Simulation summary

When the CuGeTi (001) surface in I4/mmm, tetragonal (13.0 Å slab) is calculated with HSE, the density of states within about 0.2 eV of the Fermi energy is 0.389 states/eV per atom.
When HfGa2 in Cmmm is calculated with r2SCAN-L, the density of states within about 0.2 eV of the Fermi energy is 0.304 states/eV per atom.
We ran HSE on the (110) surface of HfPtNiIn in F-43m (11.3 Å film) and found that its density of states within about 0.2 eV of the Fermi energy is 0.388 states/eV per atom.
When CMg2Y6 in C2/m, monoclinic is calculated with OFR2, the density of states within about 0.2 eV of the Fermi energy is 0.852 states/eV per atom.
When a 2D slab of Se6TaZr2 in R-3, rhombohedral (1L) is calculated with rVV10 (remark: doubtful: the average over energy may be far from the value at the Fermi level itself, and can even change the other way), the density of states within about 0.2 eV of the Fermi energy is 0.459 states/eV per atom.
We ran vdW-DF2 on the (101) surface of Nb4GaGe in P4/mcc (6.0 Å film) and found that its density of states within about 0.2 eV of the Fermi energy is 0.889 states/eV per atom.
We ran r2SCAN+SOC on α-PtTi and found that its density of states within about 0.2 eV of the Fermi energy is 0.838 states/eV per atom and its average electron speed at the Fermi level is 3.619 10⁵ m/s.
When AlBaCu2 in R-3m, rhombohedral is calculated with r2SCAN-L, the density of states within about 0.2 eV of the Fermi energy is 0.514 states/eV per atom and the average electron speed at the Fermi level is 5.645 10⁵ m/s.
We ran GGA-PBEsol on a (11-20)-oriented film of PdSe2Sn (approximately 8 Å thick, indexed in the ordered unit cell, with Fe on the outermost Sn sites) and found that its density of states within about 0.2 eV of the Fermi energy is 0.540 states/eV per atom, its spin polarization around the Fermi energy is 9.82 % and its maximum spin magnetic moment on a single atom is 2.583 μB.
When the Ag2Ba (11-20) surface in P6/mmm, hexagonal (9.6 Å slab) is calculated with optB88-vdW (remark: doubtful), the density of states within about 0.2 eV of the Fermi energy is 0.486 states/eV per atom.
When CNb2SSe in P3m1, trigonal is calculated with rVV10, the density of states within about 0.2 eV of the Fermi energy is 0.246 states/eV per atom.
We ran GGA-PBEsol on the Co3Cr (111) surface in Pm-3m, cubic (4.0 Å slab) (remark: doubtful) and found that its density of states within about 0.2 eV of the Fermi energy is 1.139 states/eV per atom, its spin polarization around the Fermi energy is -62.26 % and its maximum spin magnetic moment on a single atom is 1.544 μB.
When RuPtZnAl in F-43m is calculated with TM, the density of states within about 0.2 eV of the Fermi energy is 0.294 states/eV per atom and the average electron speed at the Fermi level is 7.782 10⁵ m/s.
When the NiSb2Sn (11-20) surface in P3m1, trigonal (8.2 Å slab) is calculated with GGA-PBEsol, the density of states within about 0.2 eV of the Fermi energy is 0.456 states/eV per atom.
We ran r2SCAN+SOC on the (100) surface of Au2Ag3In2 in C2/m (9.6 Å film) and found that its density of states within about 0.2 eV of the Fermi energy is 0.314 states/eV per atom.
When the AlMn (100) surface in Pmma, orthorhombic (21.3 Å slab) is calculated with r²SCAN, the density of states within about 0.2 eV of the Fermi energy is 0.529 states/eV per atom, the spin polarization around the Fermi energy is -36.84 % and the maximum spin magnetic moment on a single atom is 3.785 μB.
We ran r2SCAN+SOC on the CuIrSrZn (11-20) surface in R3m, rhombohedral (10.7 Å slab) and found that its density of states within about 0.2 eV of the Fermi energy is 0.444 states/eV per atom.
When a (110) film of CaHg (about 10 Å thick, with Cd for the outermost Hg) is calculated with DFT-LDA, the density of states within about 0.2 eV of the Fermi energy is 0.771 states/eV per atom.
We ran vdW-DF2 on the GaMg (11-20) surface in P-6m2, hexagonal (4.7 Å slab) and found that its density of states within about 0.2 eV of the Fermi energy is 0.381 states/eV per atom.
When CN2NbTa2 in P3m1, trigonal is calculated with r2SCAN+SOC, the density of states within about 0.2 eV of the Fermi energy is 0.396 states/eV per atom.
We ran GGA-PBEsol on the PuSi (001) surface in Pnma, orthorhombic (11.2 Å slab) and found that its density of states within about 0.2 eV of the Fermi energy is 3.235 states/eV per atom and its spin polarization around the Fermi energy is 87.46 %.
We ran HSE on the Au3Ca2Y (010) surface in Cmmm, orthorhombic (22.8 Å slab) and found that its density of states within about 0.2 eV of the Fermi energy is 0.554 states/eV per atom.
We ran GGA-PBEsol on the Ag4Al3Cu (110) surface in P2/m, monoclinic (7.4 Å slab) and found that its density of states within about 0.2 eV of the Fermi energy is 0.305 states/eV per atom.
We ran r2SCAN+rVV10+SOC on the (0001) surface of Ti6Bi2N in P-3m1 (14.4 Å film) and found that its density of states within about 0.2 eV of the Fermi energy is 1.098 states/eV per atom.
We ran r²SCAN on Ca3Ga3Ge2Rh in P-62m, hexagonal and found that its density of states within about 0.2 eV of the Fermi energy is 0.562 states/eV per atom.
When the MoTa7 (11-20) surface in R-3m, rhombohedral (9.2 Å slab) is calculated with HSE, the density of states within about 0.2 eV of the Fermi energy is 0.834 states/eV per atom.
When the Au3Ga6Sr2 (10-10) surface in P-62m, hexagonal (13.6 Å slab) is calculated with GGA-PBEsol, the density of states within about 0.2 eV of the Fermi energy is 0.385 states/eV per atom.
We ran r²SCAN on the Ga2MgNi2Y (10-10) surface in P-3m1, trigonal (7.2 Å slab) and found that its density of states within about 0.2 eV of the Fermi energy is 0.515 states/eV per atom.
When the NiRhSi4 (11-20) surface in R-3m, rhombohedral (3.9 Å slab) is calculated with GGA-PBEsol, the density of states within about 0.2 eV of the Fermi energy is 0.460 states/eV per atom.
When the Sn2SrZn2 (100) surface in P21/m, monoclinic (14.0 Å slab) is calculated with rev-vdW-DF2 (remark: doubtful), the density of states within about 0.2 eV of the Fermi energy is 0.295 states/eV per atom.
We ran WC on the (100) surface of PdCuGa in I4mm (4.6 Å film) and found that its density of states within about 0.2 eV of the Fermi energy is 0.425 states/eV per atom.
We ran r²SCAN on Ir4Cu in I4/m and found that its density of states within about 0.2 eV of the Fermi energy is 0.824 states/eV per atom.